Simulation summary

[HSE06 hybrid DFT] ordered AlSb₀.₁₂₅As₀.₈₇₅ (F-43m), Cu_Al defect, ordered-alloy host, Wyckoff position 16e, coordinated by 3 As and 1 Sb (mean bond length 2.49 Å) (remark: this charge state isn't settled): shortest Cu–As bond length, q = +1 = 2.36 angstrom, distance of the Cu atom from the lattice site, charge +1 = 0.22 angstrom, shortest Cu–As bond length, q = 0 = 2.38 angstrom, distance of the Cu atom from the lattice site, charge 0 = 0.20 angstrom, shortest Cu–As bond length, q = -1 = 2.39 angstrom, distance of the Cu atom from the lattice site, charge -1 = 0.15 angstrom